DFT results

Al4AsSb3 (R3m, No. 160) was studied in PBEsol0, where its calculated min. direct gap equals 1.641 eV. Ti2IrSi2 (P4/mbm, No. 127) was studied in DFT-PBEsol, where its V/N equals 14.4 Å^3/atom. Within hybrid DFT (HSE06), TiNi3Au2 (Cmmm) (on the lattice of TiPd3Au2) is found to have a calculated energy gap of 0.00 eV. KLi2Ag3O6 (C2/m) was studied in r²SCAN+D4 (remark: doubtful: it includes the strain energy of another functional's geometry), where its E_f equals -0.81 eV per atom. NbCo2Ir (Fm-3m) (on the lattice of NbCo2Al) was studied in LAK, where its near-Fermi-level density of states (DOS, window half-width ≈ 0.2 eV) equals 0.877 states/eV per atom, its average vF equals 3.495 10⁵ m/s, its spin polarisation near the Fermi level equals -19.87 % and its maximum spin magnetic moment on a single atom equals 2.072 μB. CrFe2Ni5 (I4/mmm) (-1% biaxial strain in the (001) plane) was studied in SCAN+rVV10, where its magnetization M equals 1.36 μ_B/atom. Cr7Ru (I4/mmm, No. 139) was studied in DFT (r2SCAN) (remark: doubtful), where its 589 nm reflectivity equals 55.69 %, its real part of the complex refractive index at 589 nm equals 4.397, its extinction coefficient at 589 nm equals 3.251, its real part of the complex refractive index at 193 nm equals 0.821 and its extinction coefficient at 193 nm equals 2.576. MnFe3Co3 (Fmm2, No. 42) (+1.2% uniaxial strain parallel to [010]) was studied in hybrid DFT (HSE06), where its near-Fermi-level density of states (DOS, window half-width ≈ 0.2 eV) equals 0.293 states/eV per atom, its spin polarisation near the Fermi level equals -18.12 % and its maximum spin magnetic moment on a single atom equals 3.800 μB. Within rev-vdW-DF2, H4NiO2I2 (Pmna) (at 2.5 GPa) is found to have a magnetization M of 0.22 μ_B/atom. Within PET-MAD-S 1.6+D3(BJ) (machine-learned potential), CsBrF6 (R-3m) (-1.5% uniaxial strain along [0001]) is found to have a strain-induced change in total energy of 0.207 meV/atom and a uniaxial stress σ (positive in tension) of -0.255 GPa. MgCu2Zn3O6 (P31m, No. 157) was studied in DFT-PBEsol, where its single-crystal elastic constant C13 equals 115.7 GPa, its single-crystal elastic constant C33 equals 202.7 GPa, its single-crystal elastic constant C44 equals 23.07 GPa, its maximum spin magnetic moment on a single atom equals 0.587 μB, its ν_VRH equals 0.408 and its isotropic aggregate VP equals 5.795 km s⁻¹. Within PET-MAD-S 1.6+D3(BJ) (machine-learned potential), TiSe5 (Cmcm, No. 63) (remark: without LO-TO splitting) is found to have a top zone-centre optical mode of 335 1/cm. Within optPBE-vdW, CoRhNiAg (Cmm2, No. 35) (in the unit cell of RuRhNiAg) is found to have a magnetization M of 0.76 μ_B/atom. Within hybrid DFT (HSE06), Ni5Al4Ge (P4/mmm, No. 123) is found to have a V/N of 11.8 Å^3/atom. Within HSE12, CaCd2S3 (C2/m, No. 12) is found to have a calculated energy gap of 2.95 eV. Within hybrid DFT (HSE06), Ba4GeTeIBr (Imma, No. 74) (ordering with Imma symmetry, 100% of pairs unlike) is found to have a calculated energy gap of 0.43 eV.